{"formula": "rhombohedral AlS (aluminum monosulfide)", "sg": "R3m", "case": "temperature: 476", "xc": "Boltzmann equation in r²SCAN+D4", "average lattice thermal conductivity at 476 K from the Boltzmann transport equation with r2SCAN [W/(m·K)]": 23.44, "smallest principal value of the lattice thermal conductivity tensor at 476 K from the Boltzmann transport equation with r²SCAN [W/(m·K)]": 1.41, "ratio of maximum to minimum directional lattice thermal conductivity at 476 K from the Boltzmann transport equation with the r2SCAN functional": 24.51, "average relative linewidth ⟨Γ/ω⟩ at 476 K from the r2SCAN phonon Boltzmann equation [%]": 1.04, "fractional contribution of intermode tunnelling to κph at T = 476 K from the phonon Boltzmann equation in r2SCAN [%]": 0.28}